Simulation summary

Within PET-OMat-S (machine-learned potential), Pb₅SSe₂Te₂ [R-3m, #166] is found to have a K0 of 43 GPa.

HgZn4Te4S [I-4] was studied in PET-OMAD-S (machine-learned potential), where its K0 equals 50 GPa.

Within hybrid DFT (HSE06), MgCdPd3Si [R3m] is found to have a K0 of 130 GPa.

H₄KNS₄W [I-4, #82] was studied in optPBE-vdW, where its K0 equals 13 GPa.